{"formula": "amorphous GaZnO_x (Ga/Zn = 5/1)", "case": "Zn atom (neighbours O at 1.91, 2.00, 2.06, 2.16 and 2.34 Å; nearest metal Ga at 2.81 Å; 6.13 Å from the defect) at an O vacancy holding one H (charge 0; as H on metal; the missing O was bonded to 3 Ga; nearest metals Ga at 1.8 Å, Ga at 1.9 Å, Ga at 2.3 Å, Ga at 2.9 Å and Ga at 3.3 Å)", "xc": "r²SCAN", "remark": "not checked against measurements; a learned potential made the glass; the isotropic part lacks core polarization; this form is never the stable one in HSE06", "⁶⁷Zn isotropic hyperfine parameter A_iso [MHz]": 36.2, "principal value of A(⁶⁷Zn) with the smallest magnitude [MHz]": 34.8, "intermediate-magnitude principal component of the zinc-67 hyperfine interaction [MHz]": 35.8, "principal ⁶⁷Zn HFCC (largest in magnitude) [MHz]": 38.2}
{"formula": "amorphous GaZnO_x (Ga/Zn = 1/1)", "case": "Zn atom (neighbours O at 1.89, 1.99 and 2.00 Å; nearest metal Zn at 2.85 Å; 2.96 Å from the defect) at an O vacancy (charge +1; the missing O was bonded to 2 Ga and 1 Zn; nearest metals Ga at 1.7 Å, Ga at 2.9 Å, Zn at 3.0 Å, Ga at 3.0 Å and Ga at 3.7 Å)", "xc": "LAK on r2SCAN geometries", "remark": "not checked against measurements; a learned potential made the glass; the isotropic part lacks core polarization; this form is never the stable one in HSE06", "⁶⁷Zn isotropic hyperfine parameter A_iso [MHz]": 2.4, "principal value of A(⁶⁷Zn) with the smallest magnitude [MHz]": 2.0, "intermediate-magnitude principal component of the zinc-67 hyperfine interaction [MHz]": 2.1, "principal ⁶⁷Zn HFCC (largest in magnitude) [MHz]": 3.0}
{"formula": "InGaZnO4 (amorphous, low density, 5.53 g/cm³)", "case": "Zn atom (neighbours O at 1.87, 1.94, 1.95 and 2.06 Å; nearest metal Ga at 2.87 Å; 3.35 Å from the defect) at interstitial H (charge 0; as H on metal; nearest metals Zn at 1.8 Å, Zn at 1.8 Å, Zn at 2.5 Å, Zn at 2.6 Å and Ga at 2.8 Å)", "xc": "r²SCAN", "remark": "a learned potential made the glass; the structure isn't a minimum in HSE06; the isotropic part lacks core polarization; this form is never the stable one in HSE06", "⁶⁷Zn isotropic hyperfine parameter A_iso [MHz]": -6.3, "principal value of A(⁶⁷Zn) with the smallest magnitude [MHz]": -3.9, "intermediate-magnitude principal component of the zinc-67 hyperfine interaction [MHz]": -7.0, "principal ⁶⁷Zn HFCC (largest in magnitude) [MHz]": -8.0}
{"formula": "amorphous GaZnO_x (Ga/Zn = 2/1)", "case": "Zn atom (neighbours O at 1.95, 1.96, 1.97, 2.11 and 2.50 Å; nearest metal Zn at 2.90 Å; 4.11 Å from the defect) at an O vacancy (charge +1; the missing O was bonded to 2 Ga and 2 Zn; nearest metals Ga at 1.8 Å, Zn at 2.1 Å, Ga at 2.4 Å, Zn at 2.5 Å and Ga at 3.4 Å)", "xc": "HSE06 on r2SCAN geometries", "remark": "not checked against measurements; a learned potential made the glass; the isotropic part lacks core polarization; this form is never the stable one in HSE06", "⁶⁷Zn isotropic hyperfine parameter A_iso [MHz]": 12.2, "principal value of A(⁶⁷Zn) with the smallest magnitude [MHz]": 11.5, "intermediate-magnitude principal component of the zinc-67 hyperfine interaction [MHz]": 11.6, "principal ⁶⁷Zn HFCC (largest in magnitude) [MHz]": 13.4}
{"formula": "amorphous In-Ga-Zn oxide (In:Ga:Zn = 2:1:3)", "case": "Zn atom (neighbours O at 1.92, 1.98, 2.01 and 2.04 Å; H at 1.70 Å; nearest metal Ga at 3.03 Å; 1.7 Å from the defect) at interstitial H (charge 0; as H on metal; nearest metals Zn at 1.7 Å, In at 2.0 Å, Zn at 2.8 Å, Zn at 2.9 Å and Zn at 3.0 Å)", "xc": "LAK on r2SCAN geometries", "remark": "a learned potential made the glass; the structure isn't a minimum in HSE06; the isotropic part lacks core polarization; this form is never the stable one in HSE06", "⁶⁷Zn isotropic hyperfine parameter A_iso [MHz]": -58.8, "principal value of A(⁶⁷Zn) with the smallest magnitude [MHz]": -39.6, "intermediate-magnitude principal component of the zinc-67 hyperfine interaction [MHz]": -61.4, "principal ⁶⁷Zn HFCC (largest in magnitude) [MHz]": -75.3}
{"formula": "amorphous GaZnO_x (Ga/Zn = 1/5)", "case": "Zn atom (neighbours O at 1.99, 2.04, 2.09, 2.11 and 2.15 Å; nearest metal Zn at 3.01 Å; 3.95 Å from the defect) at interstitial H (charge 0; as H on metal; nearest metals Zn at 1.8 Å, Zn at 1.8 Å, Zn at 2.6 Å, Zn at 2.7 Å and Zn at 3.1 Å)", "xc": "HSE06 on r2SCAN geometries", "remark": "a learned potential made the glass; the structure isn't a minimum in HSE06; the isotropic part lacks core polarization; this form is never the stable one in HSE06", "⁶⁷Zn isotropic hyperfine parameter A_iso [MHz]": -8.9, "principal value of A(⁶⁷Zn) with the smallest magnitude [MHz]": -7.5, "intermediate-magnitude principal component of the zinc-67 hyperfine interaction [MHz]": -8.8, "principal ⁶⁷Zn HFCC (largest in magnitude) [MHz]": -10.2}
{"formula": "amorphous InGaZnO_x (In/Ga/Zn molar ratio 5/1/6)", "case": "Zn atom (neighbours O at 1.94, 1.95, 1.96 and 2.21 Å; H at 1.78 Å; nearest metal Zn at 2.96 Å; 1.78 Å from the defect) at interstitial H (charge 0; as H on metal; nearest metals Zn at 1.8 Å, Zn at 1.8 Å, In at 2.1 Å, Zn at 2.9 Å and In at 3.5 Å)", "xc": "r²SCAN", "remark": "a learned potential made the glass; the structure isn't a minimum in HSE06; the isotropic part lacks core polarization; this form is never the stable one in HSE06", "⁶⁷Zn isotropic hyperfine parameter A_iso [MHz]": -25.5, "principal value of A(⁶⁷Zn) with the smallest magnitude [MHz]": -17.3, "intermediate-magnitude principal component of the zinc-67 hyperfine interaction [MHz]": -22.0, "principal ⁶⁷Zn HFCC (largest in magnitude) [MHz]": -37.1}
{"formula": "amorphous InGaZnO_x (In/Ga/Zn molar ratio 1/3/2)", "case": "Zn atom (neighbours O at 1.96, 1.96, 2.11 and 2.28 Å; nearest metal Zn at 2.74 Å; 1.66 Å from the defect) at an O vacancy (charge +1; the missing O was bonded to 1 In, 1 Ga and 1 Zn; nearest metals Zn at 1.7 Å, Ga at 1.9 Å, In at 2.6 Å, Ga at 3.0 Å and Ga at 3.0 Å)", "xc": "HSE06 on r2SCAN geometries", "remark": "not checked against measurements; a learned potential made the glass; the isotropic part lacks core polarization; this form is never the stable one in HSE06", "⁶⁷Zn isotropic hyperfine parameter A_iso [MHz]": 146, "principal value of A(⁶⁷Zn) with the smallest magnitude [MHz]": 139, "intermediate-magnitude principal component of the zinc-67 hyperfine interaction [MHz]": 142, "principal ⁶⁷Zn HFCC (largest in magnitude) [MHz]": 157}
{"formula": "amorphous In-Ga-Zn oxide (In:Ga:Zn = 1:1:2)", "case": "Zn atom (neighbours O at 1.95, 1.98, 2.04 and 2.05 Å; nearest metal Zn at 2.91 Å; 2.74 Å from the defect) at interstitial H (charge 0; as H on metal; nearest metals Zn at 1.8 Å, Zn at 2.4 Å, Zn at 2.4 Å, Zn at 2.7 Å and Zn at 3.1 Å)", "xc": "HSE06 on r2SCAN geometries", "remark": "a learned potential made the glass; the isotropic part lacks core polarization; this form is never the stable one in HSE06", "⁶⁷Zn isotropic hyperfine parameter A_iso [MHz]": -7.4, "principal value of A(⁶⁷Zn) with the smallest magnitude [MHz]": -7.2, "intermediate-magnitude principal component of the zinc-67 hyperfine interaction [MHz]": -7.4, "principal ⁶⁷Zn HFCC (largest in magnitude) [MHz]": -7.6}
{"formula": "amorphous GaZnO_x (Ga/Zn = 1/2)", "case": "Zn atom (neighbours O at 1.87, 1.89 and 1.97 Å; nearest metal Zn at 2.87 Å; 1.81 Å from the defect) at an O vacancy (charge +1; the missing O was bonded to 1 Ga and 3 Zn; nearest metals Ga at 1.7 Å, Zn at 1.8 Å, Zn at 2.6 Å, Zn at 2.6 Å and Zn at 3.5 Å)", "xc": "HSE06 on r2SCAN geometries", "remark": "not checked against measurements; a learned potential made the glass; the isotropic part lacks core polarization; this form is never the stable one in HSE06", "⁶⁷Zn isotropic hyperfine parameter A_iso [MHz]": 46.6, "principal value of A(⁶⁷Zn) with the smallest magnitude [MHz]": 37.7, "intermediate-magnitude principal component of the zinc-67 hyperfine interaction [MHz]": 41.3, "principal ⁶⁷Zn HFCC (largest in magnitude) [MHz]": 60.8}
{"formula": "amorphous In-Ga-Zn oxide (In:Ga:Zn = 1:3:6)", "case": "Zn atom (neighbours O at 1.84, 1.89 and 1.91 Å; nearest metal Zn at 2.97 Å; 4.65 Å from the defect) at an O vacancy (charge +1; the missing O was bonded to 1 Ga and 3 Zn; nearest metals Zn at 1.8 Å, Ga at 1.8 Å, Zn at 2.4 Å, Zn at 2.7 Å and Zn at 3.3 Å)", "xc": "LAK on r2SCAN geometries", "remark": "not checked against measurements; a learned potential made the glass; the isotropic part lacks core polarization; this form is never the stable one in HSE06", "⁶⁷Zn isotropic hyperfine parameter A_iso [MHz]": 13.9, "principal value of A(⁶⁷Zn) with the smallest magnitude [MHz]": 12.6, "intermediate-magnitude principal component of the zinc-67 hyperfine interaction [MHz]": 13.7, "principal ⁶⁷Zn HFCC (largest in magnitude) [MHz]": 15.4}
{"formula": "amorphous In-Zn oxide (In:Zn = 1:3)", "case": "Zn atom (neighbours O at 1.90, 1.95, 2.03 and 2.14 Å; H at 2.02 Å; nearest metal Zn at 2.83 Å; 2.02 Å from the defect) at interstitial H (charge 0; as H on metal; nearest metals Zn at 1.7 Å, Zn at 2.0 Å, Zn at 2.0 Å, Zn at 2.7 Å and Zn at 3.1 Å)", "xc": "LAK on r2SCAN geometries", "remark": "a learned potential made the glass; the structure isn't a minimum in HSE06; the isotropic part lacks core polarization; this form is never the stable one in HSE06", "⁶⁷Zn isotropic hyperfine parameter A_iso [MHz]": -19.7, "principal value of A(⁶⁷Zn) with the smallest magnitude [MHz]": -17.0, "intermediate-magnitude principal component of the zinc-67 hyperfine interaction [MHz]": -18.4, "principal ⁶⁷Zn HFCC (largest in magnitude) [MHz]": -23.6}
{"formula": "amorphous InGaZnO_x (In/Ga/Zn molar ratio 5/1/3)", "case": "Zn atom (neighbours O at 1.92, 1.93 and 1.94 Å; nearest metal Zn at 2.89 Å; 2.0 Å from the defect) at an O vacancy (charge +1; the missing O was bonded to 2 In and 2 Zn; nearest metals Zn at 2.0 Å, Zn at 2.0 Å, In at 2.5 Å, In at 2.7 Å and Zn at 2.8 Å)", "xc": "LAK on r2SCAN geometries", "remark": "not checked against measurements; a learned potential made the glass; it may ionize in a larger cell; the isotropic part lacks core polarization; this form is never the stable one in HSE06", "⁶⁷Zn isotropic hyperfine parameter A_iso [MHz]": 72.0, "principal value of A(⁶⁷Zn) with the smallest magnitude [MHz]": 63.0, "intermediate-magnitude principal component of the zinc-67 hyperfine interaction [MHz]": 67.0, "principal ⁶⁷Zn HFCC (largest in magnitude) [MHz]": 85.0}
{"formula": "amorphous InGaZnO_x (In/Ga/Zn molar ratio 4/2/3)", "case": "Zn atom (neighbours O at 1.92, 1.97, 2.10 and 2.38 Å; H at 1.78 Å; nearest metal Zn at 2.72 Å; 1.78 Å from the defect) at interstitial H (charge 0; as H on metal; nearest metals Zn at 1.8 Å, Ga at 2.6 Å, Zn at 2.8 Å, In at 2.8 Å and In at 3.1 Å)", "xc": "HSE06 on r2SCAN geometries", "remark": "a learned potential made the glass; the structure isn't a minimum in HSE06; the isotropic part lacks core polarization; this form is never the stable one in HSE06", "⁶⁷Zn isotropic hyperfine parameter A_iso [MHz]": 19.8, "principal value of A(⁶⁷Zn) with the smallest magnitude [MHz]": 7.9, "intermediate-magnitude principal component of the zinc-67 hyperfine interaction [MHz]": 16.0, "principal ⁶⁷Zn HFCC (largest in magnitude) [MHz]": 35.5}
{"formula": "amorphous InGaZnO_x (In/Ga/Zn molar ratio 1/1/4)", "case": "Zn atom (neighbours O at 1.91, 1.98 and 1.99 Å; nearest metal Ga at 2.71 Å; 2.99 Å from the defect) at an O vacancy holding one H (charge 0; as H on metal; the missing O was bonded to 2 Ga and 2 Zn; nearest metals Zn at 1.4 Å, Ga at 1.9 Å, Ga at 2.3 Å, Zn at 2.6 Å and Zn at 3.0 Å)", "xc": "r²SCAN", "remark": "not checked against measurements; a learned potential made the glass; the isotropic part lacks core polarization; this form is never the stable one in HSE06", "⁶⁷Zn isotropic hyperfine parameter A_iso [MHz]": 189, "principal value of A(⁶⁷Zn) with the smallest magnitude [MHz]": 175, "intermediate-magnitude principal component of the zinc-67 hyperfine interaction [MHz]": 182, "principal ⁶⁷Zn HFCC (largest in magnitude) [MHz]": 210}
{"formula": "amorphous In-Ga-Zn oxide (In:Ga:Zn = 2:3:1)", "case": "Zn atom (neighbours O at 1.94, 1.97, 1.97 and 2.03 Å; nearest metal Zn at 2.74 Å; 4.12 Å from the defect) at an O vacancy (charge +1; the missing O was bonded to 1 In and 2 Ga; nearest metals Ga at 1.8 Å, In at 2.3 Å, Ga at 2.6 Å, Ga at 3.4 Å and Ga at 3.8 Å)", "xc": "LAK on r2SCAN geometries", "remark": "not checked against measurements; a learned potential made the glass; the isotropic part lacks core polarization; this form is never the stable one in HSE06", "⁶⁷Zn isotropic hyperfine parameter A_iso [MHz]": 27.0, "principal value of A(⁶⁷Zn) with the smallest magnitude [MHz]": 26.0, "intermediate-magnitude principal component of the zinc-67 hyperfine interaction [MHz]": 26.1, "principal ⁶⁷Zn HFCC (largest in magnitude) [MHz]": 28.8}
{"formula": "amorphous In-Ga-Zn oxide (In:Ga:Zn = 2:1:2)", "case": "Zn atom (neighbours O at 1.97, 1.97 and 2.13 Å; nearest metal Ga at 2.84 Å; 1.9 Å from the defect) with the most spin in its sphere at an O vacancy (charge +1; the missing O was bonded to 2 In, 1 Ga and 1 Zn; nearest metals Zn at 1.9 Å, In at 2.2 Å, Ga at 2.4 Å, In at 2.6 Å and Zn at 3.1 Å)", "xc": "HSE06 on r2SCAN geometries", "remark": "not checked against measurements; a learned potential made the glass; it may ionize in a larger cell; the isotropic part lacks core polarization; this form is never the stable one in HSE06", "⁶⁷Zn isotropic hyperfine parameter A_iso [MHz]": 408, "principal value of A(⁶⁷Zn) with the smallest magnitude [MHz]": 400, "intermediate-magnitude principal component of the zinc-67 hyperfine interaction [MHz]": 402, "principal ⁶⁷Zn HFCC (largest in magnitude) [MHz]": 422}